Computed values

| Crystal | Symmetry | Case | Method | Remark | Result |
|---|---|---|---|---|---|
| monoclinic Hf2SnSe6 | C2/m, monoclinic | under +1.8% shear between [010] and [100] | mTASK | - | computed Eg 1.10 eV |
| VSnTeS2Se | Cm | - | HSE03 | - | computed Eg 0.00 eV |
| monoclinic Cu3In2 | C2/m, monoclinic | - | r2SCAN | - | V/N 16.1 Å^3/atom |
| C2H6Br5SeTa | Cmc21 | +1.6% biaxial strain in the (100) plane | rVV10 | doubtful | effective mass of electrons 4.03 mₑ |
| cubic Pd3Sn | Fm-3m, cubic | - | OFR2 | - | DOS within ~0.2 eV of EF 0.418 states/eV per atom; mean Fermi speed 8.400 10⁵ m/s |
| Pd3AgCu2Au2 | R3m | on the lattice of Ni3AgCu2Au2 | HSE06 | - | computed Eg 0.00 eV |
| monoclinic AlGa3S4Br4 | Cm, monoclinic | - | EV93 | - | effective mass of electrons 0.50 mₑ |
| triclinic C8H26Al2N4 | P-1, triclinic | - | r²SCAN+D3(BJ) | doubtful: the cell isn't fully relaxed | orientationally averaged effective hole mass (harmonic average) 2.898 mₑ |